Calculated properties

We ran PBE on NbMoTe4 (P-6m2, hexagonal) and found that its mean density of states in a window of roughly ±0.4 eV centred on E_F is 0.465 states/eV per atom.

We ran PBEsol on O substituting for N (site 2 of 3) in Ga2NAs (P3m1) (11.1% O) and found that its mean density of states in a window of roughly ±0.4 eV centred on E_F is 0.113 states/eV per atom.

When TiC (R-3m, rhombohedral) (with +3% equibiaxial strain applied parallel to (111)) is calculated with vdW-DF, the mean density of states in a window of roughly ±0.4 eV centred on E_F is 0.155 states/eV per atom.

When Ti substituting for Nb in ZrNbC2 (R-3m) (1 in 7) is calculated with r²SCAN, the mean density of states in a window of roughly ±0.4 eV centred on E_F is 0.280 states/eV per atom.

When the point defect Hf_Ta (6-fold site) in Ta2VN3 (P-6, hexagonal) (dopant: Hf, 16.7%) is calculated with AM05, the mean density of states in a window of roughly ±0.4 eV centred on E_F is 0.176 states/eV per atom.

We ran optB88-vdW on Ta substituting for Nb in Nb6AlIn (Pm-3) (4.17% Ta) and found that its mean density of states in a window of roughly ±0.4 eV centred on E_F is 1.247 states/eV per atom.

We ran PBE on B substituting for C in TaC (F-43m) (1 in 16) and found that its mean density of states in a window of roughly ±0.4 eV centred on E_F is 0.371 states/eV per atom.

When the point defect V_N^0 in TiHfCN (R3m, rhombohedral) (28-atom supercell) is calculated with PBE, the mean density of states in a window of roughly ±0.4 eV centred on E_F is 0.270 states/eV per atom.

We ran PBEsol on Ag2Cu3Se4 (P-43m, cubic) and found that its mean density of states in a window of roughly ±0.4 eV centred on E_F is 0.628 states/eV per atom.

When MoPt2Si3 (Pmc21, orthorhombic) is calculated with PBEsol, the mean density of states in a window of roughly ±0.4 eV centred on E_F is 0.215 states/eV per atom.

When the point defect Ni_Co^0 in CoNiCu (I4mm, tetragonal) (27-atom supercell) is calculated with SCAN, the mean density of states in a window of roughly ±0.4 eV centred on E_F is 0.817 states/eV per atom, the spin polarization near E_F is -60.77 %, the net spin magnetic moment per cell is 20.89 μB and the maximum local spin moment is 1.964 μB.

We ran r²SCAN on P substituting for As in LaOs4As12 (Im-3) (1 in 24) and found that its mean density of states in a window of roughly ±0.4 eV centred on E_F is 0.292 states/eV per atom.

When the point defect Ag_Cu in Pt2CuAl (P4/mmm, tetragonal) (dopant: Ag, 25%) is calculated with PBEsol, the mean density of states in a window of roughly ±0.4 eV centred on E_F is 0.219 states/eV per atom.

When the point defect In_Sn (next to 1 Ge and 3 Sn) in Sn2Ge3 (Cm, monoclinic) (dopant: In, 25%) is calculated with LDA, the mean density of states in a window of roughly ±0.4 eV centred on E_F is 0.183 states/eV per atom.

We ran r²SCAN on Ta substituting for Nb in NbSiAs (P4/nmm) (1 in 8) and found that its mean density of states in a window of roughly ±0.4 eV centred on E_F is 0.223 states/eV per atom.

When Ni3S4 (I41/amd, tetragonal) is calculated with LDA, the mean density of states in a window of roughly ±0.4 eV centred on E_F is 0.587 states/eV per atom.

When ZrPbH3 (Cmcm, orthorhombic) is calculated with PBE, the mean density of states in a window of roughly ±0.4 eV centred on E_F is 0.223 states/eV per atom.

When the point defect Hg_Mg^0 (8-fold site) in Mg5Hg3 (P63/mcm, hexagonal) (32-atom supercell) is calculated with PW91, the mean density of states in a window of roughly ±0.4 eV centred on E_F is 0.303 states/eV per atom.

We ran PBE on the point defect Ir_Ru in RuO2 (P42/mnm, tetragonal) (sublattice concentration 1/8) and found that its mean density of states in a window of roughly ±0.4 eV centred on E_F is 0.580 states/eV per atom.

When TiTaAl2 (Pmmm, orthorhombic) is calculated with PBE, the mean density of states in a window of roughly ±0.4 eV centred on E_F is 0.633 states/eV per atom.

We ran PBE on AlIn (P4/mmm, tetragonal) and found that its mean density of states in a window of roughly ±0.4 eV centred on E_F is 0.436 states/eV per atom, its direction-averaged Drude plasma frequency is 11.89 eV, its basal-plane Drude plasma energy ħω_p is 11.42 eV, its intraband plasma frequency ω_p (E ∥ c) is 12.79 eV, its (ρλ)_avg over directions is 5.766 10⁻¹⁶ Ω m² and its product of resistivity and electron mean free path in the ab plane is 6.156 10⁻¹⁶ Ω m².

We ran PBE+D3(BJ) on the point defect Bi_Zn in Li3Zn (Fm-3m, cubic) (sublattice concentration 1/8) and found that its mean density of states in a window of roughly ±0.4 eV centred on E_F is 0.398 states/eV per atom.

We ran PBEsol on the point defect B_C (site 1 of 5) in Hf2WTi2C5 (R3m, rhombohedral) (dopant: B, 20%) and found that its mean density of states in a window of roughly ±0.4 eV centred on E_F is 0.302 states/eV per atom.

When the point defect Sn_W (next to 3 Ge and 7 Si) in W2Mo2Ge3Si5 (Amm2, orthorhombic) (dopant: Sn, 25%) is calculated with r²SCAN, the mean density of states in a window of roughly ±0.4 eV centred on E_F is 0.335 states/eV per atom.

When the point defect As_Pb in In4Sn3Pb (I-42m, tetragonal) (sublattice concentration 1/4) is calculated with r2SCAN+rVV10, the mean density of states in a window of roughly ±0.4 eV centred on E_F is 0.492 states/eV per atom.

When the point defect As_Ge in V6OsGe (Pm-3, cubic) (sublattice concentration 1/4) is calculated with PBE, the mean density of states in a window of roughly ±0.4 eV centred on E_F is 0.919 states/eV per atom.

When Ag substituting for Cu (site 1 of 7) in CaHfCu7Hg3 (Pm) (14.3% Ag) is calculated with PBE, the mean density of states in a window of roughly ±0.4 eV centred on E_F is 0.480 states/eV per atom.

When the point defect Cu_Al^0 (next to 6 Al and 6 Cu) in Al2Cu (C2/m, monoclinic) (36-atom supercell) is calculated with r²SCAN (remark: doubtful), the mean density of states in a window of roughly ±0.4 eV centred on E_F is 0.323 states/eV per atom.

We ran PBE on the point defect V_Hf^0 in HfTaTe4 (P-3m1, trigonal) (24-atom supercell) and found that its mean density of states in a window of roughly ±0.4 eV centred on E_F is 0.622 states/eV per atom.

We ran r2SCAN+rVV10 on the point defect Al_Sn (next to 3 S and 3 Se) in Sn2S2SeTe (P3m1, trigonal) (sublattice concentration 1/8) and found that its mean density of states in a window of roughly ±0.4 eV centred on E_F is 0.216 states/eV per atom.

When AlRhCo2 (Pmmm) is calculated with PBE, the mean density of states in a window of roughly ±0.4 eV centred on E_F is 1.351 states/eV per atom, the spin polarization near E_F is -27.85 % and the maximum local spin moment is 1.014 μB.

When a sheet of MoW3Te8 is calculated with PBEsol, the mean density of states in a window of roughly ±0.4 eV centred on E_F is 0.237 states/eV per atom and the mixing energy relative to isostructural MoTe2 and WTe2 sheets is -0.471 meV atom⁻¹.